Relaxed structures from a DFT study of Hf(MeCp)2Me(OMe) adsorbed on bare Cu(111)

They can include metastable forms and reference structures, such as a clean host or a free molecule. Learned potentials proposed many of the starting structures, and made any amorphous part.

A slab (C14Cu108H20HfO), relaxed in r2SCAN+rVV10 with the first 54 atoms held:
144
Lattice="13.0813 0 0 -6.5407 11.3288 0 0 0 30" pbc="T T F"
Cu 2.907 0 5
Cu 7.267 0 5
Cu 11.628 0 5
Cu 0.727 1.259 5
Cu 5.087 1.259 5
Cu 9.448 1.259 5
Cu -1.454 2.518 5
Cu 2.907 2.518 5
Cu 7.267 2.518 5
Cu 0.727 3.776 5
Cu 5.087 3.776 5
Cu 9.448 3.776 5
Cu -1.454 5.035 5
Cu 2.907 5.035 5
Cu 7.267 5.035 5
Cu -3.634 6.294 5
Cu 0.727 6.294 5
Cu 5.087 6.294 5
Cu -1.454 7.553 5
Cu 2.907 7.553 5
Cu 7.267 7.553 5
Cu -3.634 8.811 5
Cu 0.727 8.811 5
Cu 5.087 8.811 5
Cu -5.814 10.07 5
Cu -1.454 10.07 5
Cu 2.907 10.07 5
Cu 1.454 0 7.056
Cu 5.814 0 7.056
Cu 10.174 0 7.056
Cu -0.727 1.259 7.056
Cu 3.634 1.259 7.056
Cu 7.994 1.259 7.056
Cu 1.454 2.518 7.056
Cu 5.814 2.518 7.056
Cu 10.174 2.518 7.056
Cu -0.727 3.776 7.056
Cu 3.634 3.776 7.056
Cu 7.994 3.776 7.056
Cu -2.907 5.035 7.056
Cu 1.454 5.035 7.056
Cu 5.814 5.035 7.056
Cu -0.727 6.294 7.056
Cu 3.634 6.294 7.056
Cu 7.994 6.294 7.056
Cu -2.907 7.553 7.056
Cu 1.454 7.553 7.056
Cu 5.814 7.553 7.056
Cu -5.087 8.811 7.056
Cu -0.727 8.811 7.056
Cu 3.634 8.811 7.056
Cu -2.907 10.07 7.056
Cu 1.454 10.07 7.056
Cu 5.814 10.07 7.056
Cu 2.173 1.246 9.1
Cu 6.532 1.241 9.096
Cu 10.891 1.244 9.095
Cu -0.004 2.506 9.094
Cu 4.354 2.503 9.099
Cu 8.716 2.512 9.119
Cu 2.177 3.763 9.1
Cu 6.532 3.761 9.098
Cu 10.881 3.764 9.117
Cu -0.004 5.021 9.096
Cu 4.354 5.023 9.1
Cu 8.717 5.013 9.116
Cu -2.186 6.282 9.097
Cu 2.176 6.28 9.098
Cu 6.532 6.284 9.095
Cu -0.007 7.539 9.098
Cu 4.353 7.54 9.101
Cu 8.709 7.544 9.093
Cu -2.189 8.8 9.098
Cu 2.173 8.798 9.098
Cu 6.53 8.803 9.099
Cu -4.37 10.059 9.099
Cu -0.01 10.055 9.098
Cu 4.35 10.056 9.1
Cu -2.189 11.315 9.1
Cu 2.168 11.312 9.095
Cu 6.532 11.317 9.099
Cu 0.72 1.235 11.139
Cu 5.071 1.235 11.143
Cu 9.437 1.216 11.124
Cu 2.896 2.496 11.139
Cu 7.234 2.486 11.127
Cu 11.631 2.483 11.115
Cu 0.719 3.756 11.136
Cu 5.067 3.756 11.14
Cu -1.449 5.028 11.125
Cu 2.896 5.016 11.141
Cu 7.233 5.024 11.121
Cu 0.725 6.277 11.135
Cu 5.07 6.277 11.144
Cu 9.439 6.301 11.112
Cu -1.463 7.543 11.136
Cu 2.895 7.534 11.14
Cu 7.25 7.538 11.132
Cu -3.646 8.802 11.139
Cu 0.717 8.795 11.136
Cu 5.074 8.793 11.142
Cu 2.894 10.045 11.143
Cu -1.465 10.052 11.142
Cu 7.255 10.051 11.141
Cu -3.645 11.309 11.141
Cu 0.712 11.305 11.14
Cu 5.077 11.304 11.14
Cu 9.426 3.752 11.21
H 10.128 3.655 13.051
H 8.72 4.779 13.366
H 0.411 3.874 13.744
C 9.257 3.885 13.702
H 8.587 3.026 13.768
H -1.283 7.517 13.797
H 11.442 1.863 13.906
H 0.229 6.599 13.927
H -3.688 7.169 13.867
H 7.669 7.2 14.214
C -0.723 6.813 14.432
H 1.388 2.666 14.574
O -1.447 5.642 14.636
C 0.676 3.48 14.731
C 8.655 7.337 14.662
C 11.505 2.216 14.928
H -4.335 8.383 14.961
H 1.181 4.276 15.28
H -0.501 7.313 15.383
C -0.53 2.996 15.461
H 7.279 4.879 15.513
Hf 10.449 4.44 15.566
C 8.856 6.416 15.822
H 9.66 1.362 15.852
C 10.565 1.941 15.961
C 8.111 5.24 16.099
C -0.853 3.249 16.821
C -3.236 6.525 16.826
H -2.493 7.307 16.888
C 11.025 2.561 17.135
C 8.633 4.635 17.263
H -0.247 3.821 17.51
H 8.267 3.732 17.727
C 9.72 5.428 17.71
H 10.54 2.544 18.098
H -2.755 5.244 18.585

A slab (C14Cu108H20HfO), relaxed in r2SCAN+rVV10 with the first 54 atoms held:
144
Lattice="13.0813 0 0 -6.5407 11.3288 0 0 0 30" pbc="T T F"
Cu 2.907 0 5
Cu 7.267 0 5
Cu 11.628 0 5
Cu 0.727 1.259 5
Cu 5.087 1.259 5
Cu 9.448 1.259 5
Cu -1.454 2.518 5
Cu 2.907 2.518 5
Cu 7.267 2.518 5
Cu 0.727 3.776 5
Cu 5.087 3.776 5
Cu 9.448 3.776 5
Cu -1.454 5.035 5
Cu 2.907 5.035 5
Cu 7.267 5.035 5
Cu -3.634 6.294 5
Cu 0.727 6.294 5
Cu 5.087 6.294 5
Cu -1.454 7.553 5
Cu 2.907 7.553 5
Cu 7.267 7.553 5
Cu -3.634 8.811 5
Cu 0.727 8.811 5
Cu 5.087 8.811 5
Cu -5.814 10.07 5
Cu -1.454 10.07 5
Cu 2.907 10.07 5
Cu 1.454 0 7.056
Cu 5.814 0 7.056
Cu 10.174 0 7.056
Cu -0.727 1.259 7.056
Cu 3.634 1.259 7.056
Cu 7.994 1.259 7.056
Cu 1.454 2.518 7.056
Cu 5.814 2.518 7.056
Cu 10.174 2.518 7.056
Cu -0.727 3.776 7.056
Cu 3.634 3.776 7.056
Cu 7.994 3.776 7.056
Cu -2.907 5.035 7.056
Cu 1.454 5.035 7.056
Cu 5.814 5.035 7.056
Cu -0.727 6.294 7.056
Cu 3.634 6.294 7.056
Cu 7.994 6.294 7.056
Cu -2.907 7.553 7.056
Cu 1.454 7.553 7.056
Cu 5.814 7.553 7.056
Cu -5.087 8.811 7.056
Cu -0.727 8.811 7.056
Cu 3.634 8.811 7.056
Cu -2.907 10.07 7.056
Cu 1.454 10.07 7.056
Cu 5.814 10.07 7.056
Cu 2.178 1.247 9.095
Cu 6.533 1.243 9.098
Cu 10.899 1.257 9.118
Cu -0.015 2.505 9.118
Cu 4.356 2.506 9.098
Cu 8.713 2.503 9.098
Cu 2.177 3.762 9.097
Cu 6.532 3.766 9.098
Cu 10.9 3.755 9.118
Cu -0.006 5.022 9.099
Cu 4.353 5.022 9.1
Cu 8.712 5.027 9.093
Cu -2.19 6.283 9.095
Cu 2.173 6.279 9.099
Cu 6.532 6.283 9.099
Cu -0.009 7.538 9.099
Cu 4.351 7.538 9.1
Cu 8.711 7.544 9.099
Cu -2.188 8.797 9.1
Cu 2.17 8.794 9.099
Cu 6.533 8.799 9.099
Cu -4.365 10.057 9.1
Cu -0.008 10.053 9.098
Cu 4.349 10.053 9.092
Cu -2.187 11.314 9.099
Cu 2.173 11.312 9.097
Cu 6.536 11.316 9.094
Cu 0.737 1.225 11.122
Cu 5.073 1.239 11.135
Cu 9.419 1.231 11.128
Cu 2.901 2.498 11.138
Cu 7.247 2.501 11.131
Cu 0.736 3.771 11.128
Cu 5.075 3.757 11.141
Cu 9.415 3.766 11.116
Cu -1.461 5.039 11.124
Cu 2.901 5.019 11.143
Cu 7.248 5.021 11.137
Cu 0.72 6.281 11.143
Cu 5.075 6.275 11.142
Cu 9.435 6.28 11.134
Cu -1.465 7.538 11.144
Cu 2.896 7.531 11.14
Cu 7.256 7.533 11.142
Cu -3.645 8.791 11.142
Cu 0.715 8.79 11.141
Cu 5.077 8.784 11.138
Cu -1.465 10.048 11.139
Cu 2.896 10.044 11.136
Cu 7.261 10.044 11.138
Cu -3.639 11.306 11.143
Cu 0.708 11.301 11.135
Cu 5.081 11.286 11.11
Cu 11.628 2.504 11.212
H 11.527 1.712 13.045
H 11.051 3.449 13.369
H 7.391 0.213 13.674
C -1.447 2.588 13.719
H -0.394 2.855 13.822
H 8.724 3.892 13.751
H 3.167 9.983 13.779
H 5.83 10.963 13.858
H 7.164 1.943 13.993
C 7.616 1.021 14.387
H 9.027 5.512 14.364
O 8.991 1.159 14.549
C 8.648 4.528 14.645
H 3.774 8.607 14.696
C 3.386 9.625 14.791
H 7.584 4.624 14.871
C 5.521 11.086 14.889
H 7.126 0.773 15.337
H 2.444 9.581 15.339
Hf 10.563 1.708 15.529
H -1.631 4.782 15.51
C 4.375 10.508 15.472
H 0.596 1.047 15.733
C 9.403 3.963 15.803
C 12.759 0.499 15.883
C -2.303 4.164 16.087
C 8.898 3.093 16.798
C 4.334 10.941 16.824
H 7.881 2.732 16.852
C 12.037 0.39 17.084
C -1.965 3.428 17.244
H 3.575 10.67 17.544
C 9.949 2.755 17.683
H -0.993 3.392 17.711
H 12.298 0.839 18.029
H 9.868 2.117 18.551
